First-principles data

Task: estimate the r²SCAN result for Gd2Re2Si2B in C2/m.
Answer: average Gd Bader charge 1.58 e, average Re Bader charge -0.52 e, average Si Bader charge -0.60 e and average B Bader charge -0.91 e

Q: What does r²SCAN give for hexagonal CaCu₂Zn₃ in P6/mmm?
A: The average Ca Bader charge is 1.39 e, the average Cu Bader charge is -0.42 e and the average Zn Bader charge is -0.18 e.

Task: estimate the r²SCAN result for tetragonal Pd₉CuAg₂ in P4/mmm.
Answer: average Pd Bader charge -0.07 e, average Cu Bader charge 0.32 e and average Ag Bader charge 0.16 e

Task: estimate the r²SCAN result for orthorhombic LiPuZrS₄ in Imma.
Answer: average Li Bader charge 0.91 e, average Pu Bader charge 1.84 e, average Zr Bader charge 2.20 e and average S Bader charge -1.24 e

Q: What does r²SCAN give for tetragonal ScRh₄Sn₆ in I4̄2m?
A: The average Sc Bader charge is 1.60 e, the average Rh Bader charge is -0.96 e and the average Sn Bader charge is 0.38 e.

Q: What does r²SCAN give for hexagonal BaCo₂Al₉ in P6/mmm?
A: The average Ba Bader charge is 1.17 e, the average Co Bader charge is -5.18 e and the average Al Bader charge is 1.02 e.

Q: What does r2SCAN+rVV10 give for Tl3Zn2Cl2F5 in I4/mmm?
A: The average Tl Bader charge is 0.82 e, the average Zn Bader charge is 1.45 e, the average Cl Bader charge is -0.67 e and the average F Bader charge is -0.80 e.

Task: estimate the r²SCAN result for tetragonal TiAgIn₂ in P4/mmm.
Answer: average Ti Bader charge 1.12 e, average Ag Bader charge -0.60 e and average In Bader charge -0.26 e

Q: What does r²SCAN give for tetragonal Ba₂Pd₄Sn₃As in P4̄m2?
A: The average Ba Bader charge is 1.30 e, the average Pd Bader charge is -0.70 e, the average Sn Bader charge is 0.22 e and the average As Bader charge is -0.47 e.

Task: estimate the r²SCAN result for orthorhombic NiTeSe in Pmn2₁.
Answer: average Ni Bader charge 0.43 e, average Te Bader charge 0.06 e and average Se Bader charge -0.49 e

Q: What does r²SCAN give for tetragonal Ti₄NbNi₄P₄ in I4/m?
A: The average Ti Bader charge is 1.37 e, the average Nb Bader charge is 0.45 e, the average Ni Bader charge is -0.14 e and the average P Bader charge is -1.34 e.

Q: What does r²SCAN give for monoclinic Be₂InO₂(PO₄) in C2/c?
A: The average Be Bader charge is 1.77 e, the average In Bader charge is 2.01 e, the average P Bader charge is 3.89 e and the average O Bader charge is -1.57 e.